| Crystal | Space group | Case | Functional | Remark | Result |
|---|---|---|---|---|---|
| InF3(01-12) | - | ligand transfer F* + SiCl(CH3)3 → Cl* + SiF(CH3)3, which hands Cl to a top In atom (originally bonded to 6 F), 1.17 nm² cell | RPBE//r²SCAN+rVV10 | r2SCAN+rVV10 missed its lab check on barriers | ΔE‡ relative to the adsorbed state 0.42 eV; relative energy of the transition state, with the separated reactants as zero 0.75 eV; backward barrier from the adsorbed product state 1.11 eV |
| HfZrO4 | Pc | W on Hf's site next to interstitial H, net spin 2 μB at charge +1 and 1 μB at charge 0, in a metastable form at charge +1 | r²SCAN | a lower electronic state was found; one vibration describes it poorly; the host also self-traps holes; such barriers missed their lab check, and real ones can be far lower | classical activation energy for hole capture at charge 0, from the CC diagram 0.00 eV |
| SnO2 with an amorphous structure | - | reaction Sn-O + H2O → Sn-OH + H-O of one molecule with one Sn-O bond, one bond chosen as representative, 2.22 Å long, coordination 7 O at the attacked Sn and 3 Sn at the leaving O, angles to the bond at that O 113° and 139° | PBE0-D3(BJ) on r²SCAN+rVV10 geometries | not checked against measurements; a learned potential made the glass; other bonds change too; the search is unsure in glasses with a metal | relative energy ΔE of the reactant complex (free gas + empty glass = 0) 0.72 eV |
| polar orthorhombic hafnia | #29 | C_O-N_O, charge -1, at a 4-fold site of O, C1 symmetry, atom: the defect's C, with 1 N, 4 Hf and 1 O as neighbours | r²SCAN | - | highest local vibrational mode (LVM) frequency with only this atom allowed to move 725 cm-1; ν̃_E (intermediate-stiffness axis, all other atoms fixed) 661 cm-1; Einstein-oscillator wavenumber ν̃_E for one atom vibrating along its axis of smallest force constant in an otherwise rigid lattice 514 cm-1 |
| CHCHCCC(ads) → C2H2(ads) + CCC(ads) on mixed-terminated (Co/Si) CoSi2(110) | - | - | optB88-vdW//rev-vdW-DF2 | the same calculation in rev-vdW-DF2 missed its lab check; a much lower path may exist | transition-state energy relative to the adsorbed reactant 2.08 eV |
| a 6-atom Co cluster on α-cristobalite SiO2(101) with 4.9 Cl per nm² | - | lowest heaped or upright form | r²SCAN+rVV10 | - | shortest intracluster Co–Co distance 2.23 angstrom; shortest distance to a surface Cl atom 2.49 angstrom; total Bader charge of the cluster 0.07 e; sum of the Hirshfeld spin moments of the cluster atoms 13.9 μB; cluster–support adhesion energy, E_adh (gas-phase cluster fixed in the adsorbed geometry as reference, positive for binding) 0.85 eV |
| reaction Mo(C6H6)2(g) + 3 SiH2Cl2(g) → MoSi2(s) + 2 C6H6(g) + SiCl2(g) + H2(g) + 4 HCl(g) | - | - | rev-vdW-DF2 | this method missed its lab check, putting depositions too far uphill | electronic reaction energy ΔEr 1.29 eV; free energy change of the reaction at 200 °C, 1 bar of each gas -1.34 eV; free energy change of the reaction at 300 °C, 1 bar of each gas -1.85 eV; free energy change of the reaction at 400 °C, 1 bar of each gas -2.37 eV |
| amorphous In-Ga mixed oxide with a molar In-to-Ga ratio of 1:2 | - | Ga atom (bonded to 4 O; 3.13 Å from the defect) at an O vacancy (charge +2; the missing O was bonded to 3 Ga; nearest metals Ga at 1.9 Å, Ga at 2.2 Å, Ga at 2.6 Å, In at 2.8 Å and Ga at 3.1 Å) | r²SCAN | not checked against measurements; a learned potential made the glass; includes a lasting rearrangement of the glass; without the cell's charged background, about 0.2 eV higher per unit of positive charge; with the core hole its sign may differ | initial-state Ga 1s core-level binding energy shift relative to the Ga average in the defect-free film 0.25 eV; initial-state gallium 1s core-electron binding energy minus that of the same atom without the defect 0.05 eV |